Simulation summary

We ran r2SCAN on a Zn atom (bonded to 4 O; 2.52 Å from the defect) at interstitial H (charge -1; as a hydroxyl; nearest metals Zn at 2.5 Å, In at 2.6 Å, In at 2.7 Å, In at 3.4 Å and In at 3.6 Å) in amorphous In-Ga-Zn-O (In:Ga:Zn = 10:1:1) (remark: not checked against measurements; a learned potential made the glass; it may ionize in a larger cell; metals trap two of the electrons, and in HSE06 such forms are almost never as stable as charge +1; includes a lasting rearrangement of the glass; without the cell's charged background, about 0.2 eV higher per unit of positive charge; with the core hole its sign may differ) and found that its initial-state contribution to the Zn 1s binding energy shift from the average over Zn atoms in the defect-free film is 0.16 eV and its initial-state Zn 1s core-level binding energy shift relative to the same atom in the defect-free structure is 0.07 eV.